Computed values

SrCuBiS3 (space group Cmcm) by PBEsol -> E_form -0.96 eV/atom
Sc2CoIn (space group P4/mmm) by r2SCAN -> E_form -0.49 eV/atom
NaLaHfO4 (space group P4/nmm) by WC (remark: doubtful: it includes the strain energy of another functional's geometry) -> E_form -3.08 eV/atom
ScW5 (space group Cmmm) by HSE06 -> E_form 0.14 eV/atom
Zr3Au6Fe2Co (space group C2/m) by HSE06 -> E_form 0.15 eV/atom
Fe2BiSbO8 (space group Immm) by r2SCAN+rVV10 (remark: not the ground state) -> E_form -1.44 eV/atom
ordered Hf3Te1.5Se0.5 (space group Amm2) by HSE06+D3(BJ) -> E_form -0.86 eV/atom
Y4NS3 (space group I4/mmm) by optB88-vdW -> E_form -2.27 eV/atom
Na2Se5 (space group C2/m) by HSE06 -> E_form -0.50 eV/atom
Cd3In2GaAs3S3 (space group Cm) by MACE-MPA-0 (machine-learned potential) -> E_form -0.45 eV/atom
TiCr5 (space group C2/m) by OFR2 -> E_form 0.05 eV/atom
Li2InGaS4 (space group I-4) by LDA (remark: doubtful: it includes the strain energy of another functional's geometry) -> E_form -1.07 eV/atom